transition-state theory on optB88-vdW//r2SCAN+rVV10 (no better than guessing on published processes) gives the initial uptake of bis(cyclopentadienyl)ruthenium with no inhibitor on TiN(111) bearing a full monolayer of O on the next N sites, one third of them capped with H, vs. amorphous SiO2 at 4.1 OH/nm² (precursor at 10 Pa) (remark: r2SCAN+rVV10 missed its lab check on sticking probabilities; first steps on ideal surfaces, not a film's selectivity; one patch of a glass that a learned potential made; the slab has a lower form; this approach missed its lab check on selectivity; uptake on oxidised TiN may be too low) a decades of uptake selectivity, oxidised TiN over SiO2, at 150 °C of -3.8, a decades of uptake selectivity, oxidised TiN over SiO2, at 250 °C of -3.9 and a decades of uptake selectivity, oxidised TiN over SiO2, at 350 °C of -3.9.